Simulation summary

The (11-20) surface of 15R-ZnS (R3m) (7.6 Å film) was studied in PBEsol, where its mean distance to the nearest neighbour equals 2.260 Å, its distance between the film's outermost nuclei equals 6.025 Å and its shortest distance between two atoms equals 2.236 Å. Within PBEsol, the (10-10) surface of wurtzite BP (P63mc) (8.3 Å film) is found to have a mean distance to the nearest neighbour of 1.899 Å, a distance between the film's outermost nuclei of 6.444 Å and a shortest distance between two atoms of 1.827 Å.